First-principles data

With HSE06 on r2SCAN geometries, we obtain for a Ga atom (neighbours O at 1.80, 1.80 and 1.92 Å; nearest metal Ga at 2.80 Å; 1.65 Å from the defect) with the most spin in its sphere at an O vacancy with one H 3.6 Å away (charge 0; as H on metal; the missing O was bonded to 2 Ga and 1 Zn; the metals nearest to the vacant site are Ga at 1.6 Å, Ga at 1.8 Å, Zn at 2.1 Å, Ga at 3.2 Å and Ga at 3.3 Å) in a-GaZnO (Ga:Zn = 2:1) (remark: not checked against measurements; a learned potential made the glass; this method's Ga and In couplings were 30 to 70% too small in two measured radicals; the isotropic part lacks core polarization; this form is never the stable one in HSE06) an isotropic ⁶⁹Ga hyperfine coupling of 1062 MHz, a principal ⁶⁹Ga hyperfine value (smallest in size) of 993 MHz, a principal ⁶⁹Ga hyperfine value (middle in size) of 995 MHz and a principal ⁶⁹Ga hyperfine value (largest in size) of 1197 MHz.
Calculations on a Ga atom (neighbours O at 1.82, 1.83, 1.83 and 1.98 Å; nearest metal Ga at 3.00 Å; 4.38 Å from the defect) at an O vacancy with one H 3.2 Å away (charge 0; as H on metal; the missing O was bonded to 2 Ga and 1 Zn; the metals nearest to the vacant site are Ga at 1.6 Å, Zn at 1.7 Å, Zn at 2.6 Å, Ga at 3.1 Å and Ga at 3.2 Å) in amorphous Ga-Zn oxide (Ga:Zn = 1:1) with r2SCAN (remark: not checked against measurements; a learned potential made the glass; this method's Ga and In couplings were 30 to 70% too small in two measured radicals; the isotropic part lacks core polarization; this form is never the stable one in HSE06) yield an isotropic ⁶⁹Ga hyperfine coupling of 22.5 MHz, a principal ⁶⁹Ga hyperfine value (smallest in size) of 20.9 MHz, a principal ⁶⁹Ga hyperfine value (middle in size) of 21.1 MHz and a principal ⁶⁹Ga hyperfine value (largest in size) of 25.5 MHz.